First-principles data

- HCl₃O₂ (No. 4): r²SCAN+D4 density 1.77 g/cm³, energy above competing phases 241 meV/atom
- NbTaS₄ (No. 6): optB86b-vdW volume 19.4 Å³ per atom
- RbBaI3 (R-3): r²SCAN+rVV10 energy of formation -1.88 eV per atom
- H₄SeO₃I₂ (No. 1): r²SCAN+D4 energy of formation -0.67 eV per atom
- Sc₂CdS₄ (No. 227): r²SCAN+rVV10 energy of formation -1.83 eV per atom
- Rb2CuHgBr6 (C2/c): r²SCAN+rVV10 energy of formation -1.07 eV per atom
- Be₅B₂F₁₆ (No. 81): r2SCAN meta-GGA volume 19.2 Å³ per atom
- CdTlO₂Cl (No. 166): r²SCAN+rVV10 density 7.04 g/cm³, energy above competing phases 73 meV/atom, cohesive energy 3.15 eV/atom